First-principles data

| compound | space group | method | remark | mixing energy relative to Ta2NbMo3 and Ta2NbW3 in the P4/mmm structure [meV atom⁻¹] |
|---|---|---|---|---|
| Mo3 Nb2 Ta4 W3 | I4/mmm, No. 139 | r2SCAN+SOC | doubtful: it includes the strain energy of another functional's geometry | 2.868 |